Simulation summary

DFT (r2SCAN) gives a (0001) slab of La₃O₆Y [R3̄, no. 148] a surface formation energy of 1.04 J/m2.